ωB97M-V//ωB97X-D3(BJ) gives the gas-phase dissociative electron attachment e⁻ + NHSiMe3 → (CH3)3SiN + H⁻ (parent molecule: trimethylsilylaminyl radical) (remark: not checked against measurements) a thermodynamic threshold energy at 0 K of 3.31 eV.
r2SCAN-D4//ωB97X-D3(BJ) gives e + Fe(C2H4)(CO)3 → C2H4 + Fe(CO)3+ + 2e (dissociative ionization, gas phase) (remark: not checked against measurements; a ground state's spin is unsure) a thermodynamic threshold energy at 0 K of 9.15 eV.
PBE0-D3(BJ)//ωB97X-D3(BJ) predicts that the gas-phase ion-pair formation e⁻ + HfMeCl → HfMe⁺ + Cl⁻ + e⁻ (remark: not checked against measurements) has a thermodynamic threshold energy at 0 K of 8.02 eV.
r2SCAN-D4//ωB97X-D3(BJ) predicts that the OH⁻ + Be(OH) fragmentation channel in DEA to gaseous Be(OH)2 (remark: not checked against measurements) has a thermodynamic threshold energy at 0 K of 4.03 eV.